At the LAK on r2SCAN geometries level, an O vacancy holding one H (charge 0; as H on metal; the missing O was bonded to 1 Ga and 2 Zn; nearest metals Ga at 1.7 Å, Zn at 1.8 Å, Zn at 1.8 Å, In at 3.1 Å and Zn at 3.5 Å) in low-density a-InGaZnO$_4$ (ρ = 5.24 g/cm³) (remark: not checked against measurements; a learned potential made the glass; it may ionize in a larger cell; this form is never the stable one in HSE06) shows an RMS field spread σ$_B$ of the whole In, Ga and H EPR hyperfine pattern about its center of gravity of 62.6 mT, an rms EPR linewidth ΔB$_{rms}$ (whole pattern, In, Ga and H hyperfine structure, top-contributing nucleus left out) of 43.3 mT and a spin-density participation ratio normalised to a cell of about 170 atoms of 0.052.